DFT results

Calculations on the (100) surface of CsCrCl3 (C2/m) (12.4 Å film) with PBEsol+U (remark: not the ground state) yield a largest spin moment on one atom of 3.755 μB.
With DFT (PBEsol), we obtain for the V_{In}⁰ defect in In2GaAlO6 (P-6m2) (30 atoms per supercell, pure elements as reference) a defect formation energy of 8.97 eV.
With DFT-LDA, we obtain for Li6Cl5Br (P2/m) a calculated widest gap near the Fermi level of 5.667 eV and a calculated gap between filled and empty levels of 5.667 eV.
With DFT (PBE), we obtain for the (010) surface of Si3Ge (Imm2) (6.4 Å film, hydrogen-capped) an electron affinity of 3.78 eV.
Calculations on Sr2AlGaGe2 (Pmm2) with r2SCAN meta-GGA yield a density of states within about 0.4 eV of the Fermi level of 0.377 states/eV per atom and an energy of mixing from SrAlGe and SrGaGe in the P-6m2 structure of 1.874 meV/atom.
With HSE06@PBE, we obtain for a phenacite-type Ge3N4(0001) slab (7.7 Å thick) an electron affinity of 4.73 eV.
Calculations on a TlSe-type TlInSe2(101) slab (7.8 Å thick) with DFT-LDA yield an electron affinity of 3.77 eV.
With r2SCAN meta-GGA, we obtain for the N_{i}⁰ defect in Hf3Ge2 (P4/mbm) (30 atoms/cell) a density of states within about 0.4 eV of the Fermi level of 0.449 states/eV per atom.
With HSE06 hybrid DFT, we obtain for a 2D sheet of SnGeS3 (P21/c) (1-layer) an ionization potential of 6.10 eV.
With DFT (PBEsol), we obtain for the V_{Ca}⁰ defect in EuGe2-type CaSi2 (P-3m1) (27 atoms/cell) a density of states within about 0.4 eV of the Fermi level of 0.249 states/eV per atom.
Calculations on the C_{As} defect in TaAs (P-6m2) (12.5% C doping, +1.5% biaxial strain in the (0001) plane) with DFT (PBE) yield a lattice constant a of 3.468 Å, a lattice constant c of 3.361 Å, a mean distance from the doped site to its 6 nearest neighbours of 2.417 Å and a change in volume per atom of -2.474 %.
With MACE-MPA-0 (machine-learned potential), we obtain for a PdAuSn8(010) slab (C222) (11.8 Å thick) a surface energy of 0.35 J/m².
Calculations on ordered Hf0.25Zr0.75N (Imm2) with r2SCAN meta-GGA yield a density of states within about 0.2 eV of the Fermi level of 0.249 states/eV per atom.
With PBE+D3, we obtain for the Si_{In} defect in a sheet of InSe (substitution level 1/18) (remark: doubtful) a net spin moment of the cell of 0.329 μB and a largest spin moment on one atom of 0.018 μB.
With DFT-LDA, we obtain for ordered Al0.75Ga0.25Te (I-42m) a volume of 25.4 Å³ per atom.
With DFT (PBEsol), we obtain for the (001) surface of MoAl12 (Im-3) (7.5 Å film) (remark: doubtful) a density of states within about 0.2 eV of the Fermi level of 0.391 states/eV per atom.